Computed values

At the DFT-PBEsol level, tetragonal FeCu (space group P4/mmm) (remark: doubtful: the cell and its end members may not have kept one structure) shows an energy of mixing from Fe and Cu in the Fm-3m structure of 131.9 meV/atom.